Crystal; Space group; Case; Functional; Lattice parameter a [angstrom]; b [angstrom]; c-axis lattice parameter [angstrom]; ⟨d⟩ from the doped site to its 4 NNs [angstrom]; Change in average atomic volume [%]
Ga3 In1 Sb4; Amm2; Sn_{Sb} defect (next to 2 Ga and 2 In), 12.5% Sn; DFT-PBE; 4.436; 8.953; 12.67; 2.707; -0.059